Compound	Symmetry	Case	Theory	Remark	Result
magnesium indium telluride	I-42m	-	PET-OMat-S+D3(BJ) (machine-learned potential)	-	V/N 34.3 Å3/atom
Mo2Ag2Cu	I4mm	+2.4% uniaxial strain along [001]	EAM (force field)	doubtful: it relaxed to a cell whose proportions differ from the given one's by over 8%	V/N 16.5 Å3/atom
Sc4In3N7	R3m	-	PET-OMat-S+D3(BJ) (machine-learned potential)	-	shear modulus (VRH average) 118.7 GPa; polycrystalline Young's modulus (Hill) 294.5 GPa; single-crystal elastic constant C11 371.5 GPa; single-crystal elastic constant C12 107.7 GPa; single-crystal elastic constant C13 96.95 GPa; single-crystal elastic constant C33 356.0 GPa
TiCd2	P6/mmm	-	MACE-MPA-0 (machine-learned potential)	-	incompressibility 78 GPa
La2Fe2Al2C	C2/m	+1.6% biaxial strain in the (001) plane, other dimensions held	DFT (PBEsol)	-	minimum optical phonon frequency ω_min at the Γ point (imaginary modes negative) 100.2 cm⁻¹
3R-tantalum carbosulfide	R-3m	-	HSE06+D3(BJ)	-	theoretical energy gap 0.00 eV
CsRb2ReO4	I-4	+0.8% biaxial strain in the (001) plane	hybrid DFT (HSE06)	-	V/N 22.7 Å3/atom
ZnHg3S4	I-42m	-	r2SCAN0+SOC	-	theoretical minimum vertical band gap 1.855 eV
Th2N2Se	P-3m1	-	AK13	-	theoretical minimum vertical band gap 2.536 eV
NbRh2	Cmmm	-	PET-OMat-S (machine-learned potential)	-	minimum optical phonon frequency ω_min at the Γ point (imaginary modes negative) 97.23 cm⁻¹
Na2SrBiF	P4/mmm	-	DFT (LDA)	-	V/N 22.5 Å3/atom
Hf6Al3CN2	C2/m	-	HSE12s	-	V/N 16.0 Å3/atom